Formula  Functional  ΔE‡ from the separately adsorbed reactants [eV]
the reaction N(CH3)2* + O* → CH3NCH2* + OH* on Ru(0001)  RPBE//rev-vdW-DF2  1.44